MgMoO4 in P-1 by r2SCAN → mass per unit volume 4.68 g/cm^3, cohesive energy 5.60 eV/atom
B32 C17 Ti17 W16 in P-6m2 by r2SCAN → mass per unit volume 9.40 g/cm^3, formation energy with respect to competing phases 22 meV atom⁻¹, cohesive energy 7.25 eV/atom, N(E_F) 0.16 per eV per atom